Calculated properties

Calculations on orthorhombic MgCuGe in #62 with r2SCAN+rVV10, for the best-conducting or the mean polarisation yield an energy of the lowest plasmon for the best-conducting or the mean polarisation of 15.84 eV.
Calculations on tetragonal LiMg₂Ga₂ in #83 with r2SCAN, for the best-conducting or the mean polarisation (remark: above a zero of ε1 at 2.22 eV that is too damped to count) yield an energy of the lowest plasmon for the best-conducting or the mean polarisation of 12.98 eV.
Calculations on NaBaCd4As4 in P2/m (wavelength: 1550, thickness: 10) with r2SCAN, for the best-conducting or the mean polarisation yield an energy of the lowest plasmon for the best-conducting or the mean polarisation of 10.58 eV.
With PBEsol, for the best-conducting or the mean polarisation, we obtain for rhombohedral LiNiSb in #166 (wavelength: 633, thickness: 10) an energy of the lowest plasmon for the best-conducting or the mean polarisation of 14.69 eV.
Calculations on trigonal K₂Ba₂Pt in #164 (wavelength: 633, thickness: 10) with r2SCAN, for the best-conducting or the mean polarisation yield an energy of the lowest plasmon for the best-conducting or the mean polarisation of 2.80 eV.
With r2SCAN+rVV10, for the best-conducting or the mean polarisation, we obtain for cubic BaNiSb₃ in #221 an energy of the lowest plasmon for the best-conducting or the mean polarisation of 13.23 eV.
With r2SCAN+rVV10, for the best-conducting or the mean polarisation, we obtain for orthorhombic AcTe₃ in #63 an energy of the lowest plasmon for the best-conducting or the mean polarisation of 14.72 eV.
With PBEsol, for the best-conducting or the mean polarisation, we obtain for Nb2Ga7C in R-3m (wavelength: 532, thickness: 10) an energy of the lowest plasmon for the best-conducting or the mean polarisation of 15.15 eV.
Calculations on trigonal HfTiNCl₂ in #156 with r2SCAN+rVV10, for the best-conducting or the mean polarisation yield an energy of the lowest plasmon for the best-conducting or the mean polarisation of 2.74 eV.
Calculations on orthorhombic Li₅Sb₄ in #71 with r2SCAN+rVV10, for the best-conducting or the mean polarisation yield an energy of the lowest plasmon for the best-conducting or the mean polarisation of 14.29 eV.
With PBEsol, for the best-conducting or the mean polarisation, we obtain for cubic CaCd₃ in #221 (wavelength: 532, thickness: 10) an energy of the lowest plasmon for the best-conducting or the mean polarisation of 7.95 eV.
Calculations on rhombohedral Ba₂Ir₂I in #166 (wavelength: 1550, thickness: 10) with PBE, for the best-conducting or the mean polarisation yield an energy of the lowest plasmon for the best-conducting or the mean polarisation of 4.51 eV.
With r2SCAN, for the best-conducting or the mean polarisation, we obtain for orthorhombic Ca₂Hg in #62 (remark: above a zero of ε1 at 3.25 eV that is too damped to count) an energy of the lowest plasmon for the best-conducting or the mean polarisation of 7.54 eV.
Calculations on cubic Li₂PdAl in #216 with r2SCAN, for the best-conducting or the mean polarisation yield an energy of the lowest plasmon for the best-conducting or the mean polarisation of 7.42 eV.
Calculations on orthorhombic Tl₂ZnAlTe₅ in #44 with r2SCAN+rVV10, for the best-conducting or the mean polarisation yield an energy of the lowest plasmon for the best-conducting or the mean polarisation of 13.14 eV.
Calculations on tetragonal SrCd₄ in #139 with r2SCAN, for the best-conducting or the mean polarisation yield an energy of the lowest plasmon for the best-conducting or the mean polarisation of 8.24 eV.
With PBEsol, for the best-conducting or the mean polarisation, we obtain for cubic NiSnTe in #216 (wavelength: 633, thickness: 10) an energy of the lowest plasmon for the best-conducting or the mean polarisation of 16.01 eV.
With PBEsol, for the best-conducting or the mean polarisation, we obtain for MgNiB in Pnma (wavelength: 250, thickness: 10) (remark: above a zero of ε1 at 2.80 eV that is too damped to count) an energy of the lowest plasmon for the best-conducting or the mean polarisation of 9.70 eV.
Calculations on cubic Nb₄Mo₃Pd in #229 with r2SCAN+rVV10, for the best-conducting or the mean polarisation yield an energy of the lowest plasmon for the best-conducting or the mean polarisation of 11.33 eV.
With r2SCAN, for the best-conducting or the mean polarisation, we obtain for monoclinic Li₂Zr₅S₈ in #12 an energy of the lowest plasmon for the best-conducting or the mean polarisation of 2.30 eV.
With PBE, for the best-conducting or the mean polarisation, we obtain for Rb2C6H in R-3m (wavelength: 1064, thickness: 10) an energy of the lowest plasmon for the best-conducting or the mean polarisation of 2.27 eV.
Calculations on orthorhombic ZrSiP in #62 (wavelength: 633, thickness: 10) with PBEsol, for the best-conducting or the mean polarisation yield an energy of the lowest plasmon for the best-conducting or the mean polarisation of 18.78 eV.
With r2SCAN+D4, for the best-conducting or the mean polarisation, we obtain for trigonal Ti₃Ta₂S₇ in #156 (wavelength: 633, thickness: 10) an energy of the lowest plasmon for the best-conducting or the mean polarisation of 21.66 eV.
With r2SCAN, for the best-conducting or the mean polarisation, we obtain for cubic Pd₂AlGe in #225 (remark: above a zero of ε1 at 3.80 eV that is too damped to count) an energy of the lowest plasmon for the best-conducting or the mean polarisation of 18.53 eV.
Calculations on orthorhombic Y₂Pt in #62 with r2SCAN, for the best-conducting or the mean polarisation yield an energy of the lowest plasmon for the best-conducting or the mean polarisation of 12.79 eV.
With PBE, for the best-conducting or the mean polarisation, we obtain for trigonal Pd₂GaAl₂ in #164 (wavelength: 633, thickness: 10) an energy of the lowest plasmon for the best-conducting or the mean polarisation of 15.52 eV.
With r2SCAN, for the best-conducting or the mean polarisation, we obtain for cubic Y₄PtTe₃ in #221 an energy of the lowest plasmon for the best-conducting or the mean polarisation of 15.57 eV.
Calculations on orthorhombic CuAuGa₈ in #65 with r2SCAN, for the best-conducting or the mean polarisation yield an energy of the lowest plasmon for the best-conducting or the mean polarisation of 14.05 eV.
With r2SCAN+rVV10, for the best-conducting or the mean polarisation, we obtain for tetragonal RaOs₂B₂ in #139 (remark: above a zero of ε1 at 1.20 eV that is too damped to count) an energy of the lowest plasmon for the best-conducting or the mean polarisation of 7.78 eV.
Calculations on tetragonal BaBiSb₂ in #123 with r2SCAN+rVV10, for the best-conducting or the mean polarisation yield an energy of the lowest plasmon for the best-conducting or the mean polarisation of 12.41 eV.
Calculations on tetragonal NaW₂O₆ in #139 with r2SCAN, for the best-conducting or the mean polarisation yield an energy of the lowest plasmon for the best-conducting or the mean polarisation of 2.02 eV.
Calculations on hexagonal ScCuSi in #189 with r2SCAN, for the best-conducting or the mean polarisation (remark: above a zero of ε1 at 0.53 eV that is too damped to count) yield an energy of the lowest plasmon for the best-conducting or the mean polarisation of 16.79 eV.